Computed values

According to DFT (PBEsol), MgCdZn4S2Se4 [P1] has a formation energy from the elements of -0.78 eV per atom.
According to WC, MoCo3Pt4 [I4/mmm] (remark: doubtful: it includes the strain energy of another functional's geometry) has a formation energy from the elements of -0.11 eV per atom.
At the r2SCAN meta-GGA level, Ti3Mo3CN2 [P31m] shows a formation energy from the elements of -0.84 eV per atom.
At the r2SCAN meta-GGA level, ZrHf2N [P4/nmm] shows a formation energy from the elements of -0.97 eV per atom.
According to RPA@r2SCAN, AuPF6 [Fm-3m] has a formation energy from the elements of -2.02 eV per atom.
At the DFT (PBEsol) level, Ge4SnO5 [I4] shows a formation energy from the elements of -0.97 eV per atom.
According to MS1, ScMnS3 [Pnma] (remark: doubtful: it includes the strain energy of another functional's geometry) has a formation energy from the elements of -1.34 eV per atom.
At the DFT (PBE) level, Rb5FeP2 [P63/mmc] shows a formation energy from the elements of -0.09 eV per atom.